First-principles data

crystal	symmetry	system	functional	remark	⁶⁹Ga quadrupole coupling constant [MHz]	spin density integrated over the atom's Voronoi cell [electrons]
wurtzite gallium nitride	No. 186	complex of Sn replacing Ga and a Ga vacancy, charge +1, spin 3/2, about Cs symmetry, nucleus: Ga with 4 N at 1.93 to 1.95 Å, 3.91 Å from the atom with the most spin	DD-PBE0 on HSE06 geometries	the ground state is unsure	12.7	-0.002
beta-Ga2O3	C2/m	Li on Ga's site next to Li on Ga's site, charge -1, spin 1/2, on the Ga site with 4 O at a mean 1.84 Å and the Ga site with 4 O at a mean 1.84 Å, about C2 symmetry, nucleus: Ga with 6 O at 1.94 to 2.10 Å, 1.94 Å from the atom with the most spin, mean of 2 alike	PBEsol on HSE06 geometries	-	13.6	-0.002